DFT results

1. WRe2Ni9 in P6_3/mmc, No. 194: r²SCAN shear modulus 101 GPa, Young's modulus 268 GPa
2. Y3ZnPO3F2 in P4/nmm, No. 129: r²SCAN shear modulus 51 GPa, Young's modulus 133 GPa
3. SnGe2Si in I-42d, No. 122: GGA-PBEsol shear modulus 43 GPa, Young's modulus 107 GPa
4. Sc2B2Cl in P6_3/mmc, No. 194: r²SCAN shear modulus 104 GPa, Young's modulus 241 GPa